Na2Pt(OH)6 (space group P-3)
functional: r2SCAN+rVV10
K_0: 39 GPa

Sc4AsSe4 (space group I4/m, no. 87)
functional: DFT (r2SCAN)
volume: 22.5 Å3/atom

strontium gallium tantalate (Sr2GaTaO6) (space group I4/m, no. 87)
functional: hybrid DFT (HSE06)
calculated band gap: 5.68 eV

Cs6Ag3Ta2SbTe12 (space group C2/c, no. 15), neutral Ag vacancy (V(Ag))
functional: r2SCAN+rVV10
change in total cell magnetization due to one vacancy: 0.00 μB

HgBeSe2 (space group I-42d, no. 122)
functional: r2SCAN+rVV10
magnetic moment: 0.00 μB per atom

V6TcRu(2 1 1) surface (space group I4/mmm, no. 139)
functional: DFT (r2SCAN)
vacuum work function: 3.80 eV

Ir2HgAl3 (space group P4/nmm, no. 129)
functional: DFT (r2SCAN)
density ρ: 11.85 g/cm3
signed distance to the hull of all other phases (positive above): 245 meV atom⁻¹
cohesive energy (E_coh): 4.79 eV/atom
DOS(E_F): 0.42 per eV per atom

Sc4Se5S (space group F222, no. 22)
functional: r2SCAN+rVV10
modulus of rigidity (G): 38 GPa
E: 93 GPa

Bi2Ge2O7 (space group C2/m, no. 12)
functional: G0W0 with spin-orbit coupling
calculated band gap: 3.33 eV

LaPa3N4(1 0 0) surface (space group Cmmm, no. 65)
functional: DFT (r2SCAN)
specific surface energy: 1.44 J/m2

Fe7Rh2Al (space group P4/mmm, no. 123)
functional: DFT (PBEsol)
density ρ: 8.77 g/cm3
signed distance to the hull of all other phases (positive above): 44 meV atom⁻¹
DOS(E_F): 0.86 per eV per atom

cubic strontium molybdate(IV) (space group Pm-3m, no. 221), (1 1 0) face
functional: DFT (r2SCAN)
vacuum work function: 3.66 eV

Ti12O23(O2) (space group Cm, no. 8)
functional: DFT (r2SCAN)
K_0: 192 GPa

KNa7(C2O4)4 (space group P1, no. 1)
functional: r2SCAN+rVV10
calculated band gap: 3.70 eV

BeGa2SiN4 (space group Pc, no. 7)
functional: hybrid DFT (HSE06)
calculated band gap: 5.11 eV

BaSc2Te4 (space group Pnma, no. 62)
functional: DFT (r2SCAN)
K_0: 46 GPa